At the DD-r²SCAN level, Ta on Hf's site next to interstitial H in monoclinic HfO2 (space group P21/c) (net spin 0 μB at charge +2 and 1 μB at charge +1, in a metastable form at charge +1) (remark: one charge is never the lowest (negative U); the pair isn't bound at some charges) shows a transition level above valence band (+2/+1) of 4.76 eV and a transition level below conduction band (+2/+1) of 1.82 eV.
According to r²SCAN-D4//ωB97X-D3(BJ), the gas-phase dissociative ionization e⁻ + YCl2(OtBu) → YCl(OtBu) + Cl⁺ + 2 e⁻ (remark: not checked against measurements) has a thermochemical threshold energy at 0 K of 18.31 eV.